Compound	Method	Electron work function [eV]
(001)-oriented α-thorium disilicide surface	GGA-PBEsol	4.45